DFT results

NaAlSnPbO6 (space group R3) was studied in RPA@r2SCAN, where its E_f equals -1.98 eV per atom.
Nb10Pb7 (space group P-31m) ((0001) in-plane biaxial strain of -1.6%) was studied in r2SCAN+SOC, where its mean atomic volume equals 20.9 Å³ per atom.
Within r2SCAN+D3(BJ), C24H16N2 (space group P21/c) is found to have an E_f of -0.03 eV per atom.
Y3ScGeBiSe2 (space group Pm) was studied in DFT (LDA), where its density of electronic states g(E) within roughly 0.2 eV on either side of the Fermi level equals 0.298 states/eV per atom.
Fe3RuNi8 (space group C2/m) was studied in MACE-MPA-0 (machine-learned potential), where its mean atomic volume equals 11.5 Å³ per atom.
NaAg3HfS4 (space group P-43m) was studied in hybrid DFT (HSE06), where its cell parameter a equals 6.142 Å, its volumetric mass density equals 4.683 g/cm3 and its mean nearest-neighbour (NN) spacing equals 2.521 Å.
Fe5Pt4Co (space group P4/mmm) was studied in hybrid DFT (HSE06), where its net magnetization equals 2.02 μB/atom.
Ag2CuBi3 (space group P3m1) was studied in optB86b-vdW, where its density of electronic states g(E) within roughly 0.2 eV on either side of the Fermi level equals 0.352 states/eV per atom.
Within r2SCAN+rVV10+SOC, HfWSe4 (space group P-3m1) is found to have a mean atomic volume of 22.8 Å³ per atom.
LuTaN2O (space group P4mm) (at 10 GPa) was studied in HSE12s+SOC, where its calculated minimum direct band gap equals 2.236 eV, its directionally averaged hole effective mass (harmonic mean) equals 0.436 m0, its Hill-averaged shear modulus GH equals 53.41 GPa, its Hill Young's modulus EH equals 146.9 GPa, its C11 equals 361.8 GPa and its C12 equals 154.4 GPa.
Ag2HfSeO6 (space group Fm-3m) (using the Ag2HfTeO6 cell parameters) was studied in hybrid DFT (HSE06), where its mean nearest-neighbour (NN) spacing equals 2.053 Å and its mean Se-site bond distance (CN = 6) equals 1.830 Å.
PbSiN2 (space group I-42d) was studied in HSE12, where its calculated energy gap equals 1.21 eV.
Within PET-MAD-S 1.6 (machine-learned potential), Ti6N6TeS2 (space group P-31m) is found to have a C44 of 94.83 GPa, a Hill-averaged Poisson ratio of 0.299, an isotropic aggregate VP of 7.482 km/s, an isotropic aggregate VS of 4.003 km/s and a Debye temperature from elastic wave velocities of 567.7 K.
Within DFT (r2SCAN), La4SiSbSe2 (space group Imma) is found to have an E_f of -1.74 eV per atom.
Within rVV10, Se7O6F30 (space group R-3) is found to have an average electron effective mass of 1.66 m0.
Within DFT (r2SCAN), LiCoSe2 (space group R-3m) is found to have a mean atomic volume of 16.8 Å³ per atom.